Simulation summary

Task: estimate the scalar-relativistic CCSD(T) result for an isolated pair of neutral Ru and La atoms (lowest electronic state found, head-on collision, by centre-of-mass energy) (remark: not checked against measurements).
Answer: distance of closest approach at 10 eV 1.559 angstrom, distance of closest approach at 30 eV 1.407 angstrom, distance of closest approach at 100 eV 1.188 angstrom, distance of closest approach at 300 eV 0.968 angstrom and distance of closest approach at 1000 eV 0.717 angstrom

Task: estimate the r2SCAN-D4/SMD//B3LYP-D4 result for Si-Si bond cleavage in Si(SiH3)(OH)2-SiH3 (a cluster model of silicon) by HF2⁻ in aqueous solution (3 additional explicit H₂O, etchant at 1 mol L⁻¹, associative reaction path) (remark: this method missed its lab check).
Answer: Gibbs free energy of the reactant complex relative to the separated reactants at 25 °C 4.8 kJ/mol, G(TS1) − ΣG(isolated reactants) at 25 °C (Si–F bond formation and 2 H transfers) 36.9 kJ/mol, ΔG of the first intermediate (adduct) vs. separated reactants at 25 °C 26.9 kJ/mol, ΔG‡ of TS2 (Si–Si scission, 25 °C) measured from the separated reactants 43.9 kJ/mol, ΔG of the second intermediate vs. separated reactants (bond broken, new group bound to the center, 25 °C) 23.8 kJ/mol and ΔG of the product complex vs. separated reactants (25 °C) -110.1 kJ/mol

Task: estimate the rev-vdW-DF2//r2SCAN+rVV10 result for an inhibitor layer of 1-octanethiol (bound by OctSH → C8H17S* + ½ H2) on clean ruthenium (0001) surface (supercell area of 1.57 nm²) (remark: r2SCAN+rVV10 missed its lab check on layers' densities and losses).
Answer: saturation coverage, until sites run out or further molecules gain over 2.0 eV less than the first 5.7 molecules per nm²

Task: estimate the r2SCAN+rVV10 result for the etch step *Al + *Br → AlBr(g) (the Al is an adatom, and takes Br from the terrace) on (110) surface of RuAl with 1.0 terrace Br per nm² (cell area 1.00 nm²) (remark: r2SCAN+rVV10's magnetism here may be an artefact).
Answer: zero-point-energy contribution to the activation barrier -0.01 eV and ΔZPE for the step to the separated products -0.05 eV

Q: What does DFT (PBEsol) give for wurtzite GaN doped with Sc (41.7% of all cation sites), with the dopants restricted to alternating c-planes (fully relaxed Ga28Sc20N48 supercell, single-domain) (remark: the same calculation in r2SCAN+rVV10 missed its lab check)?
A: The piezoelectric coefficient d33 is 11.2 pm/V, the piezoelectric coefficient d31 is -4.4 pm/V, the piezoelectric coefficient d15 is -5.3 pm/V and the film piezoelectric modulus d33,f under substrate clamping, along c is 6.52 pm/V.

Q: What does harmonic transition-state theory on RPBE//rev-vdW-DF2 give for the reaction Ti(N(CH3)2)2(NH)Cl* → Ti(N(CH3)2)2(NH)* + Cl* on N/Ti-terminated TiN(100)?
A: The log₁₀ of the forward rate constant kf (s⁻¹) at 200 °C is 4.6, the log₁₀ of the forward rate constant kf (s⁻¹) at 300 °C is 6.2, the log₁₀ of the forward rate constant kf (s⁻¹) at 400 °C is 7.3 and the log10 of the backward rate constant in site⁻¹ s⁻¹ at 300 °C and unit coverages is 7.4.

Task: estimate the PBE0-D3(BJ) result for the gas-phase reaction CH3N(CH3)CHO → CH3N(CH3)CO + H (remark: not checked against measurements).
Answer: molar enthalpy of reaction at 298 K 381.5 kJ/mol and ΔS_reaction (T = 298 K, P = 1 bar) 120 J/(mol K)

Q: What does rev-vdW-DF2 give for the band of the O-H stretch of weakly hydrogen-bonded OH bonded to Si (the lower in wavenumber of 2 such; one mode per cell) at the reacting site after the step Hf-O-H* + HfCl4 → Hf-O-HfCl3* + HCl (earlier: HfCl4 binds at O-H and loses Cl as HCl, then H2O replaces the grafted group's Cl with OH, releasing HCl (three times)) on (101)-oriented alpha-cristobalite SiO2 with 4.9 Q3 Si-OH surface sites per nm² (simulation cell of 1.6 nm²) (remark: the product may have lower forms)?
A: The average length of the stretching bonds is 0.982 angstrom.

Task: estimate the HSE06 ΔSCF on r2SCAN+rVV10 geometries result for an F atom (bonded to Si of the surface) of reacted hexafluorobutadiene (split into C4F5 (on N) and F (on Si)) on amorphous Si3N4 (NH2: 4.3 nm⁻², NH: 4.3 nm⁻²) (coverage = 0.86/nm2) (remark: its lab check passed, but had no case like this; one small patch, and a learned potential made the glass; the surface is metastable, as it has a lower form; other products may be lower).
Answer: F 1s BE (vs. E_vac of the adsorbate-free surface, one-point calibration to experiment) 689.61 eV

Q: What does ωB97M-V/SMD//B3LYP-D4 give for the aqueous cleavage of the Si-O bond of Si(OH)3-OAl(OH)3⁻ (a cluster model of a silicate of Al) by acid hydrolysis with H3O⁺ (3 additional explicit H₂O, etchant at 1 mol L⁻¹, associative reaction path) (remark: this method missed its lab check; the metal has fewer neighbors than in many solids, so may react far more easily than its film; the metal may hold too few waters; forms with a further bridge, which can be much lower, were left out)?
A: The ΔE‡_elec(gas) contribution to ΔG‡ (25 °C) is 72.2 kJ/mol, the continuum solvation correction ΔΔG_solv to the free-energy barrier at 25 °C is 15.2 kJ/mol, the zero-point component ΔE_ZPE of the Gibbs activation energy at 25 °C is -5.9 kJ/mol, the finite-temperature enthalpy correction to the Gibbs free energy barrier (without ZPVE) at 25 °C is -4.0 kJ/mol and the −TΔS contribution to ΔG‡ at 25 °C is 8.2 kJ/mol.

Q: What does ωB97M-V/SMD//B3LYP-D4 with no outer waters give for the aqueous conversion of [VOF2(OH)(H2O)2] (distorted octahedral, singlet) to [VOF2(OH)(H2O)] (square pyramidal, singlet) (balanced by liquid water) (remark: not checked against measurements)?
A: The ΔG° at 25 °C is 0.2 kJ/mol.

Task: estimate the LAK on r2SCAN geometries result for a Zn atom (bonded to 2 O; to 3 O without the defect; 1.39 Å from the defect) at an O vacancy holding one H (charge -1; as H on metal; the missing O was bonded to 3 In and 1 Ga; nearest metals Zn at 1.4 Å, In at 1.8 Å, In at 2.3 Å, Ga at 3.0 Å and Ga at 3.5 Å) in amorphous InGaZnO4 of low density (5.53 g/cm³) (remark: such values missed their lab check; a learned potential made the glass; metals trap two of the electrons, and in HSE06 such forms are almost never as stable as charge +1; includes a lasting rearrangement of the glass).
Answer: C_Q (e²qQ/h) of ⁶⁷Zn 31.1 MHz

Task: estimate the DFT (PBEsol) result for Mo (space group Im-3m) (in shear on (110) along [1-10], other stresses relaxed) (remark: the same calculation in r2SCAN missed its lab check).
Answer: τ_ideal (true shear stress, first peak) 18.7 GPa

Task: estimate the B2GP-PLYP-D3(BJ)//ωB97X-D3(BJ) result for the gas-phase dissociative electron attachment e⁻ + AlCl(OtBu) → AlCl⁻ + OtBu (remark: not checked against measurements).
Answer: thermodynamic energy threshold E_thr at 0 K 2.92 eV

Q: What does r2SCAN meta-GGA give for an In atom (with a share of the trapped electrons; neighbours O at 2.10, 2.17, 2.24 and 2.29 Å; nearest metal In at 2.92 Å; 1.67 Å from the defect) at an O vacancy holding one H (charge -1; as H on metal; the missing O was bonded to 3 In and 1 Ga; nearest metals In at 1.6 Å, In at 1.7 Å, In at 2.5 Å, In at 3.3 Å and In at 3.4 Å) in non-crystalline In–Ga–Zn oxide with [In]:[Ga]:[Zn] = 4:1:1 (remark: not checked against measurements; a learned potential made the glass; it may ionize in a larger cell; metals trap two of the electrons, and in HSE06 such forms are almost never as stable as charge +1; without the cell's charged background, about 0.2 eV higher per unit of positive charge; with the core hole its sign may differ)?
A: The In 1s BE shift (initial state only) vs. mean In BE of the defect-free film is 0.08 eV and the initial-state In 1s core-level binding energy shift relative to the same atom in the defect-free structure is 0.31 eV.

Q: What does r2SCAN meta-GGA give for an O atom (bonded to 4 In; 3.28 Å from the defect) at an O vacancy (charge +2; the missing O was bonded to 2 In and 1 Ga; nearest metals Ga at 2.5 Å, In at 2.5 Å, In at 2.6 Å, Ga at 2.7 Å and In at 3.4 Å) in indium gallium oxide (amorphous, 1 In per 1 Ga) (remark: not checked against measurements; a learned potential made the glass; without the cell's charged background, about 0.2 eV higher per unit of positive charge; with the core hole its sign may differ)?
A: The O 1s BE shift (initial state only) vs. mean O BE of the defect-free film is 0.25 eV and the initial-state O 1s core-level binding energy shift relative to the same atom in the defect-free structure is 0.19 eV.

Task: estimate the DFT-LDA result for GaN (wurtzite), Er content 4.17% of cation sites (no applied stress, one quasirandom Ga46Er2N48 supercell, single-domain homogeneous reversal by way of the h-BN-type structure) (remark: not checked against measurements).
Answer: energy barrier for polarization reversal 448.9 meV per formula unit, energy offset of the reversed-polarization state from the starting state, without dopant migration 0.0 meV per formula unit and ½ΔP on switching, c-axis component 133.8 μC/cm2

Task: estimate the PBE0-D3(BJ)//ωB97X-D3(BJ) result for dissociative ionization of gaseous La(CF3)2 by electron impact to give La(CF3) + CF3⁺ + 2 e⁻ (remark: not checked against measurements; the neutral has a lower form).
Answer: thermodynamic energy threshold E_thr at 0 K 12.22 eV

Q: What does r2SCAN+rVV10 give for W interstitial impurity inside a free-standing trigonal-prismatic (2H) WTe2 monolayer (remark: such values missed their lab check)?
A: The (0/+) level relative to the valence band maximum is 0.17 eV, the (0/+) level's depth below the conduction band minimum is 1.00 eV, the ε(+1/0) − E_vac is -4.71 eV, the (-/0) level relative to the valence band maximum is 1.21 eV, the (-/0) level's depth below the conduction band minimum is -0.03 eV and the ε(0/-1) − E_vac is -3.67 eV.

Q: What does r2SCAN meta-GGA give for Al substituting for Ta in amorphous Ru50Ta50 (site average) (remark: this method missed its lab check; a learned potential made the glass; only 1 site gave a value; sites were chosen for an easy hop of the host's atom)?
A: The activation energy of the vacancy hop relative to that of Ta itself (difference in barriers minus vacancy binding) is -1.05 eV.

Task: estimate the scalar-relativistic MP2 result for an isolated neutral Rb–Ta atom pair (lowest-energy electronic solution found, head-on encounter, energy as ECM) (remark: not checked against measurements; lacks spin-orbit coupling, which matters here).
Answer: distance of closest approach at 10 eV 1.763 angstrom, distance of closest approach at 30 eV 1.487 angstrom and distance of closest approach at 100 eV 1.187 angstrom

Q: What does HSE06 hybrid DFT give for Ir on Zr's site in monoclinic ZrO2 (space group P21/c) (remark: a charge may not be stable; the carriers may be the host's own)?
A: The q_max (stable charge states) is 3 e.

Task: estimate the r2SCAN meta-GGA result for polar orthorhombic (Pca21) ZrO2 with Cd on 3.12% of the cation sites and compensating vacancies on 1.56% of the O sites (cell and ions relaxed to zero stress, single Zr31CdO63 SQS cell).
Answer: mean static dielectric constant at fixed strain 25.7, long-axis (a) static dielectric constant, strain-clamped 21.9, constant-strain static dielectric constant, b-axis component 27.2 and static dielectric constant parallel to the polarization axis c at constant strain 28.0

Task: estimate the harmonic transition-state theory on optB88-vdW//rev-vdW-DF2 result for NH2* → NH* + H* on the Si-terminated TaSi2(10-12) surface (remark: the same calculation in rev-vdW-DF2 missed its lab check on barriers; the surface itself rearranges).
Answer: log₁₀ of the forward rate constant kf (s⁻¹) at 200 °C 1.5, log₁₀ of the forward rate constant kf (s⁻¹) at 300 °C 3.5, log₁₀ of the forward rate constant kf (s⁻¹) at 400 °C 5.0 and log10 of the backward rate constant in site⁻¹ s⁻¹ at 300 °C and unit coverages -0.3